Calculations on thallium(I) astatide (Fm3̄m, No. 225) with HSE06 yield a calculated Eg^dir of 2.29 eV, a bandgap calculated with spin–orbit coupling (SOC) of 1.55 eV, a calculated density of 7.34 g cm⁻³ and a signed distance to the hull of all other phases (positive above) of -158 meV per atom.